SnGe$_3$Se$_4$ (#156) / rVV10 / energy of formation: -0.26 eV per atom
Ga$_3$SbN$_3$As (#156) / BLYP / density of states within about 0.2 eV of the Fermi level: 0.133 states/eV per atom
Nb$_2$Co$_3$Cu (#166) / SevenNet-l3i5 (machine-learned potential) / volume: 13.2 Å³ per atom
SbScO$_3$ (#160) / CHGNet 0.3.0 (machine-learned potential) / shear modulus (Hill average): 9.41 GPa / Young's modulus (Hill average): 26.09 GPa / highest zone-centre vibration of the computed cell: 571.9 cm⁻¹ / Poisson's ratio (Hill average): 0.386 / longitudinal speed of sound in a polycrystal: 3.324 km/s / transverse speed of sound in a polycrystal: 1.433 km/s